According to HSE06 on r²SCAN geometries, an In atom (bonded to 5 O; 3.34 Å from the defect) at interstitial H (charge -1; as a hydroxyl; nearest metals Zn at 2.6 Å, In at 2.8 Å, Ga at 2.9 Å, Ga at 2.9 Å and In at 3.1 Å) in amorphous InGaZnO<sub>4</sub> with a low mass density of 5.53 g cm⁻³ (remark: such values missed their lab check, which had only other elements; a learned potential made the glass; it may ionize in a larger cell; metals trap two of the electrons, and in HSE06 such forms are almost never as stable as charge +1) has a quadrupole coupling constant C_Q of ¹¹⁵In of -362 MHz.
At the HSE06 level, a Ga vacancy near the interface of Al2O3 on GaN(0001) (3.4 Å into the GaN from interface 1, the Ga face, (0001), of GaN against Al2O3, at a site bonded to 4 N) (remark: one site in one model; the defect moves or rebonds away from this site; this method missed its lab check) shows an isotropic N-14 hyperfine coupling constant of the atom with the largest spin density, charge state +2 of 53.7 MHz.
At the ωB97X-D3(BJ) level, gaseous WFCl2⁻ (quintet, anion of: dichlorofluorotungsten) (remark: a ground state's spin is unsure) shows a minimum Hirshfeld spin population on any Cl atom of 0.14 and a highest Cl Hirshfeld spin population of 0.16.
At the harmonic transition-state theory on optB88-vdW//rev-vdW-DF2 level, *Al(N(CH<sub>3</sub>)<sub>2</sub>)2Cl → *Al(N(CH<sub>3</sub>)<sub>2</sub>)Cl + *N(CH<sub>3</sub>)<sub>2</sub> over γ-TiAl(110) (Al-terminated) (remark: the same calculation in rev-vdW-DF2 missed its lab check on barriers) shows a log10 of the forward rate constant in s⁻¹ at 200 °C of 4.7, a log10 of the forward rate constant in s⁻¹ at 300 °C of 6.2, a log10 of the forward rate constant in s⁻¹ at 400 °C of 7.3, a log10 of the backward rate constant in site⁻¹ s⁻¹ at 300 °C and unit coverages of 6.6 and a log10 of the reaction probability per gas-surface collision at 300 °C of 0.0.
At the HSE06 on r²SCAN geometries level, an O atom (bonded to 3 In at 2.05 to 2.16 Å) in amorphous In-Ga-Zn oxide (In:Ga:Zn = 2:3:1) (defect-free, quenched sample 2) (remark: such values missed their lab check; a learned potential made the glass) shows a ¹⁷O QCC (C_Q) of 6.14 MHz.
According to r²SCAN+rVV10, polar orthorhombic (Pca21) Hf0.5Zr0.5O2 with Ca on 3.12% of the cation sites and compensating vacancies on 1.56% of the O sites ((111) film at +2% biaxial strain, one quasi-random Zr16Hf15CaO63 cell, single domain, axis 1 the long one and 3 along the polarization as counted from fluorite) (remark: not checked against measurements) has a piezoelectric stress constant e33 of -1.20 C/m², a piezoelectric stress constant e31 of -1.81 C/m², a piezoelectric stress constant e32 of -1.75 C/m², a piezoelectric stress constant e15 of -0.29 C/m² and a piezoelectric stress constant e24 of 0.72 C/m².
At the HSE06 (partly with r²SCAN force constants) + T-matrix and Boltzmann transport level, interstitial H in BN [F-43m] (neutral, 1 unpaired electron) (remark: the same calculation in r2SCAN missed its lab check; leaves out scattering by the defect's spin or reorientation; from a small supercell, whose images affect the defect strongly) shows a lattice contribution to the thermal conductivity at room temperature with 1 × 10¹⁷ defects per cm³ of 904 W m-1 K-1, a lattice thermal conductivity at room temperature for a defect concentration of 1 × 10¹⁸ cm⁻³ of 896 W m-1 K-1, a k<sub>L</sub> (300 K, defect conc. 1e19 cm⁻³) of 831 W m-1 K-1, a κ<sub>latt</sub>(300 K) at a defect concentration of 1×10²⁰ cm⁻³ of 573 W m-1 K-1 and a κ<sub>lat</sub>(300 K) at a defect concentration of 1×10²¹ cm⁻³ of 273 W m-1 K-1.
According to HSE06, an As dangling bond with one As, one Ga and one In back-bond near the Al<sub>2</sub>O<sub>3</sub>/As-terminated In<sub>0.5</sub>Ga<sub>0.5</sub>As(001) interface (0.9 Å into the In<sub>0.5</sub>Ga<sub>0.5</sub>As from its upper (001) interface with Al<sub>2</sub>O<sub>3</sub>, arsenic-terminated (interface 1)) (remark: one site in one model; one charge is only metastable; the carrier is trapped on other atoms nearby; this method failed its lab check on Si and SiC) has a defect transition level (+1/0) above E<sub>V</sub> of In<sub>0.5</sub>Ga<sub>0.5</sub>As of -0.33 eV.
At the r²SCAN ΔSCF on r²SCAN+rVV10 geometries level, an O atom (bonded to O and Si of the surface) of adsorbed atomic O on hydroxylated α-cristobalite SiO<sub>2</sub>(101) (single silanols, 4.9 OH/nm²) (0.61 nm⁻² coverage) (remark: its lab check passed, but had no case like this; at best metastable, as a reacted form is lower; a bond of the surface opens; less sure, as electrons probably drifted into a level that the hole pulls down) shows a binding energy E<sub>b</sub> of the oxygen 1s level with respect to the vacuum level of the surface without adsorbates (calibrated to one measured line) of 538.86 eV, an oxygen 1s core-electron binding energy shift (ΔCEBE) from the same level in the substrate of 0.89 eV and a core-hole screening contribution to the O 1s BE shift relative to the substrate signal of -0.35 eV.
At the ωB97M-V/SMD//B3LYP-D4 level, the aqueous cleavage of the Al-N bond of [Al(OH)3-NH2]⁻ (a cluster model of AlN in an alkali) by F⁻ (3 additional explicit water molecules, 1 M etchant, pathway in which the metal first binds the incoming group) (remark: this method missed its lab check; continuum solvation is poor at so high a charge; the metal has fewer neighbors than in many solids, so may react far more easily than its film; the metal may hold too few waters; ωB97M-V's barriers on metals are below measured ones) shows an overall free-energy barrier ΔG‡ (25 °C, largest climb from the reactants or any earlier minimum) of 38.7 kJ mol⁻¹ and a log10 of the reaction rate per bond in 1/s from the Eyring equation at 25 °C with 1 M etchant of 6.0.
According to r²SCAN-D4//ωB97X-D3(BJ), the gas-phase addition WO2Cl2 + CH4 → W(CH3O)(OH)Cl2 (remark: not checked against measurements; strong spin-orbit coupling is left out) has a 298 K activation enthalpy for the singlet channel measured from the separated-reactant asymptote of 365.8 kJ mol⁻¹.
At the PBEsol level, monoclinic (P21/c) Hf0.5Zr0.5O2 with Ti on 6.25% of the cation sites (clamped to the polar phase's (001) plane at +3% biaxial strain, in its own lowest orientation, one quasi-random Hf15Zr15Ti2O64 cell) (remark: not checked against measurements) shows an energy relative to the polar orthorhombic Pca2_1 film of -114.2 meV per formula unit.
According to r²SCAN-D4//ωB97X-D3(BJ), the gas-phase dissociative ionization e⁻ + styrene → Ph⁺ + C2H3 + 2 e⁻ has a thermodynamic threshold energy at 0 K of 12.83 eV.
According to rev-vdW-DF2, the CH<sub>2</sub>C* + O* → CHC* + OH* step on the (10-11) surface of Ru (remark: this method missed its lab check) has a ΔE‡ from the separately adsorbed reactants of 1.29 eV.
According to RPBE on r²SCAN+rVV10 geometries, single Pt atom on suspended single-layer 1T-ZrS<sub>2</sub> with one V_S in the top face (remark: the same calculation in r2SCAN+rVV10 missed its lab check) has a −ΔE<sub>ads</sub> at the most stable site, relative to the free atom of 5.50 eV, an E<sub>TS</sub> − E<sub>free</sub> atom for penetration through the sheet of -2.90 eV, an energy at the most stable site relative to an adatom on the pristine sheet of -1.54 eV and an E<sub>TS</sub> for penetration vs. adatom on the pristine sheet of 1.06 eV.
According to rev-vdW-DF2, the band of the bend of NH bonded to two Si (the lower in wavenumber of 2 such; one mode per cell) at the reacting site before the step N-H* + SiMe3Cl → N-SiMe2Cl* + CH4 on β-Si3N4(0001) with 6.0 NH2 and 6.0 NH per nm² (1.5 nm² cell) (remark: not checked against measurements; less sure, as it couples to atoms that were held) has an IR intensity per cell with the field normal to the surface of 0.1 km/mol.